First-principles data

r²SCAN+rVV10 gives the band of the N-C stretch of CH3 bonded to N (mixed with the C-C stretch of CH3 bonded to C; the lower in wavenumber of 2 such; one mode per cell) at the reacting site after the step Hf(NEtMe)4 → Hf(NEtMe)3* + NEtMe* on bare β-Si3N4(0001) (1.5 nm² cell) (remark: the product may have lower forms) an average interatomic distance in the bonds that stretch of 1.496 angstrom, an interatomic force constant along the bond axis, from the Cartesian Hessian of 15.2 eV/Å² and a fraction of the band's vibrational character from the assigned motion of 52 %.